Computed values

Au4Pt2Ba3 (C2/m) was studied in r2SCAN meta-GGA, where its mean Bader atomic volume of barium equals 25.8 Å³, its mean Bader atomic volume of platinum equals 28.9 Å³ and its mean Bader atomic volume of gold equals 28.1 Å³.